{"formula": "LiMgB2", "sg": "R3m", "xc": "r2SCAN", "density [g/cm³]": 1.79, "decomposition energy ΔEd (compound minus competing phases) [meV atom⁻¹]": 67, "energy of cohesion [eV atom⁻¹]": 4.04, "Fermi-level density of states [per eV per atom]": 0.30}
{"formula": "Sn₂Rh₃Si", "sg": "P6̄2m, #189", "xc": "r2SCAN", "E_f [eV atom⁻¹]": -0.49}
{"formula": "Ga₂ZnGeN₄", "sg": "I4̄2m, #121", "xc": "r2SCAN+rVV10", "volume [A^3/atom]": 11.3}
{"formula": "Al₅CuRe₈", "sg": "P4/mmm, #123", "xc": "r2SCAN", "density [g/cm³]": 14.30, "decomposition energy ΔEd (compound minus competing phases) [meV atom⁻¹]": 9, "energy of cohesion [eV atom⁻¹]": 6.17, "Fermi-level density of states [per eV per atom]": 0.41}
{"formula": "Sc₃Se₄", "sg": "I4/mmm, #139", "xc": "r2SCAN", "E_f [eV atom⁻¹]": -1.91}
{"formula": "Fe₂BiGdO₆", "sg": "Pm, #6", "xc": "HSE06, on the structure from r2SCAN, of the electrons alone, at long wavelengths", "HSE06-calculated refractive-index anisotropy Δn": 0.128, "n (HSE06)": 2.375}
{"formula": "In₂AgLiTe₄", "sg": "I4̄, #82", "case": "temperature: 300", "xc": "r2SCAN", "lattice thermal conductivity along the c axis at 300 K (BTE, r2SCAN) [W/(m·K)]": 2.54}
{"formula": "W₄SrC₄", "sg": "I4/m, #87", "case": "(100) face", "xc": "r2SCAN", "work function φ [eV]": 2.86}
{"formula": "Nb₂BC", "sg": "Cmcm, #63", "case": "spin-orbit: if heavy", "xc": "linear response in r2SCAN", "EPC constant λ": 0.60}
{"formula": "Cs2NaAs3O9", "sg": "P213", "case": "temperature: 300", "xc": "Boltzmann equation in PET-MAD, on a structure that the potential relaxed and DFT didn't", "mean LTC at 300 K (phonon Boltzmann equation, machine-learned force field) [W/(m·K)]": 0.39, "MLIP-BTE lattice thermal conductivity κL in the best-conducting direction at 300 K [W/(m·K)]": 0.39, "min. principal κL (300 K, BTE, MLIP) [W/(m·K)]": 0.39, "lattice thermal conductivity anisotropy ratio κ_max/κ_min at 300 K (BTE, machine-learned potential)": 1.00, "average isotopically pure lattice thermal conductivity at 300 K (BTE, machine-learning potential) [W/(m·K)]": 0.39, "mean relative phonon linewidth at 300 K (BTE, machine-learning potential) [%]": 6.20}
{"formula": "V2SiO5", "sg": "Fddd", "xc": "r2SCAN+U", "density [g/cm³]": 3.88, "decomposition energy ΔEd (compound minus competing phases) [meV atom⁻¹]": -11}
{"formula": "Re₂NbTi", "sg": "Fm3̄m, #225", "xc": "r2SCAN", "B0 [GPa]": 262}
{"formula": "BeSiSe₃", "sg": "Cc, #9", "xc": "r2SCAN", "density [g/cm³]": 4.14, "decomposition energy ΔEd (compound minus competing phases) [meV atom⁻¹]": 102, "energy of cohesion [eV atom⁻¹]": 3.80}
{"formula": "SnZnO₂", "sg": "P4₂/m, #84", "xc": "r2SCAN+rVV10", "volume [A^3/atom]": 14.8}
{"formula": "CoMgCaH₆", "sg": "P4/nmm, #129", "xc": "r2SCAN", "E_f [eV atom⁻¹]": -0.40}
{"formula": "FeMnSi₂", "sg": "Fm3̄m, #225", "xc": "r2SCAN", "E_f [eV atom⁻¹]": -0.20}
{"formula": "MoO2F2", "sg": "R3c", "xc": "G₀W₀@r2SCAN (with r2SCAN's spin-orbit coupling added)", "theoretical lowest direct energy gap at the G0W0 level including spin–orbit interaction [eV]": 6.05, "theoretical direct QP gap minus fundamental QP gap (G_0W_0, SOC included) [eV]": 0.00}
{"formula": "AuIr₉Zr₈Sc₂Sb₁₀", "sg": "Cm, #8", "xc": "r2SCAN+rVV10", "decomposition energy ΔEd (compound minus competing phases) [meV atom⁻¹]": 12}
{"formula": "Li₂Ge₂S₅", "sg": "Pmm2, #25", "xc": "r2SCAN+rVV10", "magnetization M [μ_B/atom]": 0.00}
{"formula": "zinc selenide", "case": "(110) face", "xc": "r2SCAN+rVV10", "surface energy [J m⁻²]": 0.56, "observed": "surface energy 0.6 J/m² ((110) face, fracture energy, fracture experiments)"}
{"formula": "beryllium selenide", "sg": "P6₃mc, #186", "case": "(112̄0) face", "xc": "r2SCAN+rVV10", "IP [eV]": 6.34}
{"formula": "InAlTe2", "sg": "I4/mcm", "case": "(110) surface", "xc": "r2SCAN+rVV10", "IP [eV]": 4.53}
{"formula": "LiGa2AsTe2", "sg": "I-4m2", "xc": "r2SCAN+rVV10", "G [GPa]": 19, "Young's modulus of elasticity [GPa]": 50}
{"formula": "delafossite copper scandium oxide", "sg": "R3̄m, #166", "case": "temperature: 300", "xc": "r2SCAN", "lattice thermal conductivity along the c axis at 300 K (BTE, r2SCAN) [W/(m·K)]": 29.34}